[DFT-HSE06] monoclinic HfO2 (P21/c), vanadium (V, which isn't a vacancy) on Hf's site, charge -2, spin 3/2, about C1 symmetry, nucleus: O with 2 Hf at 1.96 to 2.06 Å and 1 V at 2.04 Å, 2.04 Å from the atom with the most spin: ¹⁷O isotropic hyperfine coupling constant = 3.18 MHz, A_dip(¹⁷O) (A∥ = A_iso + 2A_dip) = -0.65 MHz, ¹⁷O quadrupole coupling constant = 0.38 MHz, quadrupolar asymmetry parameter ηQ = 0.84, N↑ − N↓ in the atom's Voronoi cell = 0.040 electrons, integrated s spin density inside the atomic PAW sphere = -0.001 electrons